First-principles data

- K4H3Cl (space group Cmmm, orthorhombic): HSE06 calculated band-gap energy 4.8 eV
- Mg17AgZn11 (space group Cm, monoclinic): r2SCAN N(EF) 0.31 per eV per atom
- Gd3CdAlS7 (space group P63): r2SCAN Curie-Weiss temperature θCW -5.7 K
- In2AlCrSe6 (space group C2/c): r2SCAN main component Vzz of the EFG tensor at In 7.65 ×10²¹ V/m², asymmetry parameter of the electric field gradient at In 0.85, magnitude of e²qQ/h at the In site 143 MHz, highest nuclear quadrupole resonance frequency of indium 22.4 MHz, main component Vzz of the EFG tensor at Al -1.28 ×10²¹ V/m², asymmetry parameter of the electric field gradient at Al 0.04
- Zr3FeAl3Ge2 (space group P-62m): r2SCAN 4d orbital population per Zr atom (occupied states) 3.2, occupied Zr 4d band center relative to the Fermi level -2.52 eV, 3d orbital population per Fe atom (occupied states) 7.0, occupied Fe 3d band center relative to the Fermi level -1.90 eV, 3p orbital population per Al atom (occupied states) 2.2, occupied Al 3p band center relative to the Fermi level -3.90 eV
- Ca2W2N5 (space group C2/m): r2SCAN 400–700 nm absorption cross section per volume of a sphere in water in the small-particle limit 6.2 μm²/μm³, 700–1350 nm absorption cross section per volume of a sphere in water in the small-particle limit 2.6 μm²/μm³
- Nb4Co5As5 (space group I-4, tetragonal): r2SCAN shifted to the HSE06 gap calculated onset–gap separation (E_onset − E_gap) 0.18 eV, direct-transition absorption onset at α = 10 × 10⁴ cm⁻¹ 2.16 eV, direct optical absorption coefficient α at λ = 589 nm 6.8 per μm, photovoltaic efficiency limit of a 0.5 μm film from direct optical transitions 21.4 %
- Hf3Ti3NiSb2 (space group P-62m): r2SCAN plasma frequency 1.91 eV, square root of the mean-square Fermi velocity 1.98 ×10⁵ m/s, ρ0 × λ 29.9 ×10⁻¹⁶ Ω m², minimum unscreened plasma frequency 1.49 eV, highest plasma frequency ωp in any direction 2.55 eV, figure of merit ρλ along the optimal transport axis 16.2 ×10⁻¹⁶ Ω m²